| Crystal | Space group | Theory | Softest optical mode frequency at q = 0 (negative if unstable) [1/cm] |
|---|---|---|---|
| AgNi2GaF8 | Cmmm | DFT (PBEsol) | 44.09 |